DFT results

Formula, Functional, Result
Hf(0001)/Si3Ge(112) [diamond structure (110)] interface, r2SCAN+rVV10, shortest distance across the interface 2.56 Å; interface dipole -0.0625 eV
AlB2(10-11)/Sr2Nb2O7(010) interface, r2SCAN+rVV10, shortest distance across the interface 1.82 Å; interface dipole 0.381 eV
TiSe2(0001)/AlF3(0001) interface, r2SCAN+rVV10, shortest distance across the interface 3.07 Å; interface dipole -0.0750 eV
"WC(10-10)/KYS2(10-14) interface, fit 2", r2SCAN+rVV10, shortest distance across the interface 1.86 Å; interface dipole 1.72 eV
Pd(100)/Bi2O3(10-1) interface, r2SCAN+rVV10, shortest distance across the interface 2.11 Å; interface dipole 0.992 eV
NiAs(10-10)/RuGa2(111) interface, r2SCAN+rVV10, shortest distance across the interface 2.37 Å; interface dipole 0.414 eV
"Pmn21 WTe2(001) on P63mc AlN(11-20), fit 3", r2SCAN+rVV10, shortest distance across the interface 3.02 Å; interface dipole -0.258 eV
LaTe(100)/LaMg3(111) interface, r2SCAN+rVV10, shortest distance across the interface 2.88 Å
Cu(111)/PbS(100) interface, r2SCAN+rVV10, shortest distance across the interface 2.41 Å; interface dipole 1.16 eV
Fm-3m Al(110) on C2/c VS4(010), r2SCAN+rVV10, shortest distance across the interface 2.26 Å; interface dipole -0.359 eV
Sb(0001)/MgTiO3(0001) interface, r2SCAN+rVV10, shortest distance across the interface 3.11 Å; interface dipole 0.0119 eV
Ti2AlC(0001)/ZnFe2O4(111) interface, r2SCAN+rVV10, shortest distance across the interface 1.97 Å
Ti5Te4(110)/NaI(100) interface, r2SCAN+rVV10, shortest distance across the interface 3.26 Å; interface dipole 0.263 eV
P213 CoSi(110) on Pnma YAlO3(001), r2SCAN+rVV10, shortest distance across the interface 1.69 Å; interface dipole 1.55 eV
Ag(100)/HoNiSb(100) interface, r2SCAN+rVV10, shortest distance across the interface 2.56 Å; interface dipole 0.613 eV
"Al(100)/Pr2O2Te(103) interface, fit 2", r2SCAN+rVV10, shortest distance across the interface 1.81 Å; interface dipole 1.26 eV